Computed values

Within PET-OMAD-S+D3(BJ) (machine-learned potential), ScBrI2 (#12) (remark: without LO-TO splitting) is found to have a top optical phonon of 264 cm-1. CdPb3SeTe3 (#160) was studied in SevenNet-l3i5 (machine-learned potential) (remark: without LO-TO splitting), where its top optical phonon equals 131 cm-1. Within PBEsol, Pb4ZnSe2Te3 (#160) (keeping the Pb4CdSe2Te3 lattice) (remark: without LO-TO splitting) is found to have a top optical phonon of 136 cm-1. Within PBEsol, Hg2Cd2S3Te (R3m) (remark: without LO-TO splitting) is found to have a top optical phonon of 283 cm-1. Ti2CoPb (#216) (keeping the Ti2CoAl lattice) was studied in PBEsol (remark: without LO-TO splitting), where its top optical phonon equals 307 cm-1. Within PBEsol, IrPt4 (#87) (uniaxial strain ε = -2% along [110]) (remark: without LO-TO splitting) is found to have a top optical phonon of 188 cm-1. Ag3NbSe4 (#215) was studied in PET-MAD-S 1.6+D3(BJ) (machine-learned potential) (remark: without LO-TO splitting), where its top optical phonon equals 281 cm-1. Within PET-OMAD-S (machine-learned potential), Hf2Nb3Pt (#166) (remark: without LO-TO splitting) is found to have a top optical phonon of 275 cm-1. LiCa2NTe (#123) was studied in PET-MAD-S 1.6+D3(BJ) (machine-learned potential) (remark: without LO-TO splitting), where its top optical phonon equals 414 cm-1. PdCd (#221) (keeping the PdIn lattice) was studied in PBEsol (remark: without LO-TO splitting), where its top optical phonon equals 157 cm-1. HgZn5S3Se3 (#156) was studied in PBEsol (remark: without LO-TO splitting), where its top optical phonon equals 328 cm-1. NiFe5 (#10) was studied in PBEsol (remark: doubtful; without LO-TO splitting), where its top optical phonon equals 299 cm-1. Within r²SCAN, Cs2ZnO2 (#72) (remark: without LO-TO splitting) is found to have a top optical phonon of 469 cm-1. SrCu (Cmcm) was studied in HSE06 (remark: without LO-TO splitting), where its top optical phonon equals 143 cm-1. Within PBEsol, CdInAsTe (#160) (remark: without LO-TO splitting) is found to have a top optical phonon of 202 cm-1. Within PBEsol+D3(BJ), BaRaCaSO6 (#216) (remark: without LO-TO splitting) is found to have a top optical phonon of 725 cm-1. Within HISS, KCuO (#139) (remark: without LO-TO splitting) is found to have a top optical phonon of 617 cm-1. Within PBEsol, SnSi4Ge2C (#6) (biaxially strained by -1% in the (001) plane) (remark: without LO-TO splitting) is found to have a top optical phonon of 758 cm-1. Within HISS, InTe (#225) (uniaxial strain ε = -2% along [111]) (remark: without LO-TO splitting) is found to have a top optical phonon of 79 cm-1. PbCd4Se5 (#82) was studied in PET-OMAD-S (machine-learned potential) (remark: without LO-TO splitting), where its top optical phonon equals 185 cm-1. Nb2W2CN3 (#6) was studied in PBEsol (remark: without LO-TO splitting), where its top optical phonon equals 697 cm-1. MgZnGa (#194) was studied in r²SCAN (remark: without LO-TO splitting), where its top optical phonon equals 259 cm-1. Pb3Sn3Se2Te4 (C2/m) (-1.5% biaxial strain in the (010) plane) was studied in SevenNet-0 (machine-learned potential) (remark: without LO-TO splitting), where its top optical phonon equals 124 cm-1. NiInSn (#139) was studied in PBEsol (remark: without LO-TO splitting), where its top optical phonon equals 187 cm-1. LiBC4P4 (#215) was studied in PBEsol (remark: without LO-TO splitting), where its top optical phonon equals 1478 cm-1. NOClF4 (I4cm) (at 3 GPa) was studied in PET-OMAD-S+D3(BJ) (machine-learned potential) (remark: without LO-TO splitting), where its top optical phonon equals 2229 cm-1. Within PBEsol, InGaOSe2 (#9) (remark: without LO-TO splitting) is found to have a top optical phonon of 715 cm-1. Within PBEsol, AgTlI2 (#140) (under 4 GPa) (remark: without LO-TO splitting) is found to have a top optical phonon of 155 cm-1. Zn4SnTe5 (I4/mmm) was studied in r²SCAN (remark: without LO-TO splitting), where its top optical phonon equals 140 cm-1. ZrTi2GeO8 (I-4) was studied in HSE06 (remark: without LO-TO splitting), where its top optical phonon equals 803 cm-1. Within SevenNet-l3i5 (machine-learned potential), Ta2ZnAl (#139) (remark: without LO-TO splitting) is found to have a top optical phonon of 315 cm-1. Hf2ZrSe2Te4 (#156) (uniaxial strain ε = -0.8% along [11-20]) was studied in r2SCAN+D3(BJ) (remark: without LO-TO splitting), where its top optical phonon equals 240 cm-1.